Calculated properties

aqueous equilibrium [GeF3]⁻ + F⁻ ⇌ [GeF4]²⁻ | ωB97M-V/SMD//B3LYP-D4 with 12 explicit outer waters plus a DLPNO-CCSD(T) correction found without them (remark: the same calculation in ωB97M-V/SMD missed its lab check; the method's mean absolute error on like measurements is 2.3 log units) | log10 of the stability constant at 25 °C: -6.3
the aqueous equilibrium [Pd(NH3)2(H2O)2]²⁺ + NH3 ⇌ [Pd(NH3)3(H2O)]²⁺ + H2O | ωB97M-V/SMD//B3LYP-D4 with 12 explicit outer waters (remark: this method missed its lab check; the method's mean absolute error on like measurements is 1.8 log units) | log10 of the stability constant at 25 °C: 10.1 | ΔG°_rxn(25 °C): -57.9 kJ mol⁻¹